Formula; Symmetry; Case; Functional; Remark; Energy relative to the R-3 order with 57% unlike pairs [meV/atom]
CaRuPb2O6; R-3, rhombohedral; R-3 ordering, 50% unlike pairs; HISS; doubtful: it includes the strain energy of another functional's geometry; 18.56
La2NiCdO6; R-3; R-3 order with 50% unlike pairs; DFT (PBEsol); -; 63.76